{"compound": "pristine Mo(110)", "system": "C atom (in C8H13Pt; bonded to 3 H and Pt) of the adsorbed product of the step Pt(MeCp)Me3 → Pt(MeCp)Me2* + Me*, coverage = 0.89/nm2", "method": "r2SCAN on r2SCAN+rVV10 geometries", "remark": "the product may have lower forms; a charge-transfer final state, so the main line may lie higher", "C Bader charge (core-hole state, incl. hole charge) [e]": -1.09, "screening electrons gained by the adsorbate with the core hole (Bader count, which overstates charge transfer)": 0.87}
{"compound": "amorphous gallium zinc oxide with an atomic Ga:Zn ratio of 1:5", "system": "Ga atom (bonded to 4 O; 3.45 Å from the defect) at an O vacancy holding two H (charge 0; as two H on metals; the missing O was bonded to 4 Zn; nearest metals Zn at 1.7 Å, Zn at 1.8 Å, Zn at 2.8 Å, Zn at 2.9 Å and Zn at 3.7 Å)", "method": "r²SCAN", "remark": "such values missed their lab check; a learned potential made the glass", "⁷¹Ga quadrupole coupling constant (C_Q) [MHz]": -22.0, "electric field gradient asymmetry parameter": 0.35}
{"compound": "5-coordinate surface site on α-AlF3(01-12)", "system": "reaction Al(acac)* + F* + Sn(acac)2(g) → Al(acac)2* + SnF(acac)(g) at a top Al atom (originally bonded to 5 F), 1.92 nm² slab cell", "method": "ωB97M-V//r2SCAN+rVV10", "remark": "not checked against measurements; a state may be metastable", "reaction energy for uptake of the ligand [eV]": 0.02}
{"compound": "Mg-Ta co-doped wurtzite AlN with 25% Mg and 12.5% Ta on the cation sites", "system": "(0001)-oriented film at +3% biaxial strain, single Al30Mg12Ta6N48 special quasirandom structure, monodomain", "method": "PBEsol", "remark": "not checked against measurements", "piezoelectric tensor element e31 [C/m²]": -0.52, "piezoelectric tensor element e15 [C/m²]": -0.09, "e31,eff of a substrate-clamped thin film [C/m²]": -4.82}
{"compound": "reaction CNH2* → NH2* + C* on Si-terminated ZrSi2(021) (axes c < a < b)", "method": "harmonic transition-state theory on r2SCAN+rVV10//rev-vdW-DF2", "remark": "the same calculation in rev-vdW-DF2 missed its lab check on barriers", "log10 of the forward rate coefficient in s⁻¹ at 200 °C": 8.4, "log10 of the forward rate coefficient in s⁻¹ at 300 °C": 9.2, "log10 of the forward rate coefficient in s⁻¹ at 400 °C": 9.9, "log10 kb (s⁻¹ per site, unit coverages) at 300 °C": -8.0}
{"compound": "unpassivated, adsorbate-free Si(001) surface, 2×1", "system": "reaction GeH4(g) → GeH3* + H* (dissociative adsorption) at neighbouring atoms of two dimers in one row (bare Ge and bare Ge), in-plane supercell area 2.36 nm²", "method": "r2SCAN+rVV10", "R(Ge-Ge) in the transition-state geometry, new bond [Å]": 2.93, "d(H–Ge) at the TS (bond formed) [Å]": 1.76, "TS bond length of the Ge–H bond that is cleaved [Å]": 1.80, "lower bound on the imaginary frequency of the transition state [cm-1]": 298}
{"compound": "bare W(110)", "system": "reaction [CH2O]* + Mo(cht)(CO)3 → [CH2O]Mo(cht)(CO)2* + CO (Mo(cht)(CO)3 = tricarbonyl(cycloheptatriene)molybdenum) at a full inhibitor layer of trimethoxy(propyl)silane (bound by Si(nPr)(OMe)3 → SiC5H13O2* + CH2O* + ½ H2; 2.0 per nm²), 1.48 nm² cell", "method": "rev-vdW-DF2//r2SCAN+rVV10", "remark": "not checked against measurements", "energy of the adsorbed products relative to the separated reactants [eV]": 1.30}
{"compound": "zinc blende BP", "space_group": "F-43m", "system": "point defect Al_B, electrically neutral", "method": "PBEsol (partly with r2SCAN force constants) + T-matrix and Boltzmann transport", "remark": "the same calculation in r2SCAN missed its lab check", "threshold defect concentration (10% decrease in lattice thermal conductivity κ_lat, 300 K) [cm⁻³]": 2.9e+18, "threshold defect concentration (50% decrease in lattice thermal conductivity κ_lat, 300 K) [cm⁻³]": 7e+19}
{"compound": "hydroxylated α-Al2O3(0001) surface with 15.3 bridging OH groups per nm²", "system": "O atom (in a molecule with no bond to the surface; bonded to H and C; accepting an H bond from O, donating an H bond to O) of intact adsorbed acetylacetone (enol), coverage = 0.73/nm2", "method": "r2SCAN ΔSCF on r2SCAN+rVV10 geometries", "remark": "not checked against measurements", "core-level O 1s binding-energy shift (relative to O bonded to H and C in gaseous Hacac) [eV]": -0.70, "initial-state part of the O 1s shift (relative to O bonded to H and C in gaseous Hacac) [eV]": 0.19, "final-state (screening) part of the O 1s shift (relative to O bonded to H and C in gaseous Hacac) [eV]": -0.89}
{"compound": "β-Si3N4", "space_group": "P63/m", "system": "point defect Pt_Si, charge -3, spin 1/2, about C1 symmetry, nucleus: N with 3 Si at 1.72 to 1.77 Å, 3.13 Å from the atom with the most spin", "method": "HSE06", "¹⁴N isotropic hyperfine coupling constant [MHz]": 7.29, "¹⁴N anisotropic hyperfine constant b (A∥ = a + 2b) [MHz]": 1.58, "quadrupolar coupling constant CQ for nitrogen-14 [MHz]": -2.27, "asymmetry parameter η": 0.20, "N↑ − N↓ in the atom's Voronoi cell [electrons]": 0.038, "net s-electron spin within the atom's projector augmented-wave sphere [electrons]": 0.003}
{"compound": "gas-phase reaction WO2I2 + SiH4 → WO2HI + SiH3I", "method": "ωB97M(2)//PBE0-D3(BJ)", "remark": "not checked against measurements", "reaction enthalpy ΔHr at T = 298 K [kJ/mol]": 64.3}
{"compound": "a-HfO2 surface covered with fluorine at 6.7 atoms/nm²", "system": "inhibitor layer of (dimethylamino)trimethylsilane (bound by SiMe3(NMe2) + F* → C2H6N* + SiC3H9F), in-plane cell area 1.19 nm²", "method": "r2SCAN+rVV10", "remark": "this method missed its lab check on layers' densities and losses; one patch of a glass that a learned potential made; the slab has a lower form; this layer may not form", "reaction energy per additional molecule on increasing the coverage from 0 to 0.8 nm⁻² [eV]": -0.38, "reaction energy per additional molecule on increasing the coverage from 0.8 to 1.7 nm⁻² [eV]": -0.11}
{"compound": "F interstitial at the (101)[010] symmetric tilt GB of θ-CuAl2", "system": "solute coverage 4.34 atoms/nm²", "method": "r2SCAN + Landauer transport", "remark": "this method missed its lab check on pure metals' clean boundaries; a lower structure of the clean boundary exists; the solute changed the boundary's structure; may not be converged", "increase in resistance-area product over the clean boundary [fΩ m²]": 0.446, "specific resistance (resistance × area) [fΩ m²]": 1.11, "average probability of electron reflection [%]": 52.1, "Landauer G/A [×10¹⁵ S/m²]": 0.4678}
{"compound": "gas-phase dissociative electron attachment e⁻ + SiMeI → SiMe + I⁻", "method": "r2SCAN-D4//ωB97X-D3(BJ)", "remark": "not checked against measurements", "thermodynamic threshold energy at 0 K [eV]": 0.07}
{"compound": "BaIrP", "space_group": "P213", "system": "r2SCAN structure", "method": "r2SCAN + Boltzmann transport with a constant mean free path", "remark": "this method missed its lab check", "ordinary RH at 295 K (low-field limit, negative if electron-like) [×10⁻¹⁰ m³/C]": 9.56}
{"compound": "3C-SiC", "space_group": "F-43m", "system": "point defect Cl_C, 3C polytype, charge +2, spin 1/2, about Td symmetry, nucleus: C with 4 Si at 1.88 to 1.89 Å, 5.25 Å from the atom with the most spin, mean of 4 alike", "method": "PBEsol on HSE06 geometries", "remark": "the cell is far too small for this state", "¹³C Fermi contact term a [MHz]": 12.2, "axial component b of the carbon-13 hyperfine tensor (A∥ = a + 2b) [MHz]": 0.02, "N↑ − N↓ in the atom's Voronoi cell [electrons]": 0.002}
{"compound": "interstitial H in amorphous In-Ga-O with an In/Ga atomic ratio of 1/1", "system": "180-atom supercell, sample 2", "method": "HSE06", "remark": "a learned potential made the glass; not checked against measurements; the RPA puts such levels lower in energy", "conduction band minimum minus the (+1/-1) transition level from the lowest formation energy over sites in each charge state (only the hydride included for -1) [eV]": -1.06, "(+1/-1) charge transition level below the conduction band minimum, between the most stable site of each charge state [eV]": -0.87}
{"compound": "gas-phase protolysis TiCpCl3 + HCOOH → Ti(HCOO)CpCl2 + HCl", "method": "transition-state theory with Eckart tunneling on PBE0-D3(BJ)//ωB97X-D3(BJ)", "remark": "the same calculation in ωB97M-V missed its lab check on rates", "log10 rate constant (cm3 molecule-1 s-1, 100 °C, high-P limit)": -19.7, "log10 rate constant (cm3 molecule-1 s-1, 200 °C, high-P limit)": -18.9, "log10 rate constant (cm3 molecule-1 s-1, 300 °C, high-P limit)": -18.4, "log10 rate constant (cm3 molecule-1 s-1, 400 °C, high-P limit)": -17.9}
{"compound": "Al0.67Sc0.33N constrained to the flat-layered hexagonal structure and containing 12.5% Ca on a cation basis plus compensating V_N on 4.17% of the N sublattice", "system": "zero pressure, one Al26Sc16Ca6N46 SQS", "method": "r2SCAN+rVV10", "effective CN of N": 4.1, "mean interatomic distance from N to its bonded neighbors [Å]": 2.024}
{"compound": "bare Cu(111) surface", "system": "reaction Hf(NMe2)4 → C8H23HfN4* + H* (by C-H scission; Hf(NMe2)4 = tetrakis(dimethylamido)hafnium) at a full inhibitor layer of CF3COOH (bound by CF3COOH → C2O2F3* + ½ H2; 6.1 per nm²), supercell area 1.48 nm², p_gas = 10 Pa", "method": "transition-state theory on optB88-vdW//r2SCAN+rVV10", "remark": "not checked against measurements; a higher saddle may lie on the way; a surface atom is drawn up, over an unknown barrier; an unconfirmed saddle; the adsorbed precursor is ionized, so this holds only at about one per cell; the inhibitors move aside, over an unknown barrier; with estimated vibrations", "activation energy for reaction out of the adsorbed state from the Arrhenius equation at 250 °C [eV]": 3.03, "log10 of the rate constant from the adsorbed state in s⁻¹ at 250 °C": -19.3}
{"compound": "polar orthorhombic (Pca21) ZrO2 with Ba on 6.25% of the cation sites and W on 6.25% of the cation sites", "system": "stress-free, one quasi-random Zr28Ba2W2O64 cell", "method": "HSE06", "remark": "not checked against measurements; the polar phase is strongly distorted; uncertain, as one strain is very soft", "B_VRH [GPa]": 136, "Hill average of the shear modulus, μH [GPa]": 62}
{"compound": "gas-phase reaction Ru(dmbd)(CO)2 + Si(NH2)4 → RuH(NHSi(NH2)3)(dmbd)(CO)2", "system": "second reactant: a molecular model of an amino group; surface modeled: silicon nitride; dmbd: 2,3-dimethylbutadiene", "method": "r2SCAN-D4//ωB97X-D3(BJ)", "remark": "not checked against measurements; the pair has a much lower bound form, so the molecule may stay on the site instead; the new group bends back onto the metal, which a surface may not allow; the path may end in a higher isomer of the product", "enthalpy change of the reaction at 298 K [kJ/mol]": -0.5}
{"compound": "aqueous-phase peracetic acid oxidation of the Ge-Si bond in a Ge(OH)3-SiH3 cluster representing SiGe", "system": "with 3 extra water molecules treated explicitly, 1 mol L⁻¹ etchant, oxidation via a multistep mechanism", "method": "ωB97M-V/C-PCM//B3LYP-D4", "remark": "this method missed its lab check; ωB97M-V's barriers for Ge and SiGe are far above those from measured etch rates", "largest free energy barrier at 25 °C measured from the reactants or any preceding minimum [kJ/mol]": 76.9, "log10 of the per-bond transition state theory rate in s⁻¹ at 25 °C in 1 M etchant": -0.7}
{"compound": "amorphous SiO2 with 4.1 OH groups/nm²", "system": "Hf atom (in Cl3Hf; bonded to 3 Cl, and to 2 O of the surface) of the adsorbed product of the step O-H* + HfCl4 → O-HfCl3* + HCl, coverage = 0.69/nm2", "method": "r2SCAN+rVV10", "remark": "one small patch, and a learned potential made the glass; the surface is metastable, as it has a lower form; the product may have lower forms", "shortest Hf-Cl bond distance [Å]": 2.30, "distance from Hf to its farthest bonded Cl neighbor [Å]": 2.40, "min. Hf-O bond length (to surface) [Å]": 1.96, "d_max(Hf–O) to the surface [Å]": 2.21, "height relative to the topmost heavy atom of the surface before adsorption [Å]": 1.2}